Simulation summary

According to LAK on r2SCAN geometries, an In atom (with a share of the trapped electrons; neighbours O at 2.23, 2.23, 2.25 and 2.41 Å; nearest metal In at 2.98 Å; 1.84 Å from the defect) at an O vacancy holding one H (charge -1; as H on metal; the missing O was bonded to 3 In; nearest metals In at 1.7 Å, In at 1.8 Å, In at 2.2 Å, Zn at 3.1 Å and In at 3.2 Å) in non-crystalline InGaZnO<sub>4</sub> (remark: such values missed their lab check, which had only other elements; a learned potential made the glass; it may ionize in a larger cell; metals trap two of the electrons, and in HSE06 such forms are almost never as stable as charge +1; the sign means little, as η is near 1) has a ¹¹⁵In NMR quadrupolar coupling parameter C_Q of -137 MHz and a quadrupole asymmetry parameter η of 0.82. According to HSE06 on r2SCAN geometries, an In atom (bonded to 4 O; 3.56 Å from the defect) at an O vacancy holding one H (charge +1; as H on metal; the missing O was bonded to 4 In; nearest metals In at 1.9 Å, In at 2.4 Å, In at 2.4 Å, In at 2.8 Å and Zn at 3.5 Å) in amorphous In-Zn mixed oxide with a molar In-to-Zn ratio of 2:1 (remark: such values missed their lab check, which had only other elements; a learned potential made the glass) has a ¹¹⁵In NMR quadrupolar coupling parameter C_Q of 387 MHz.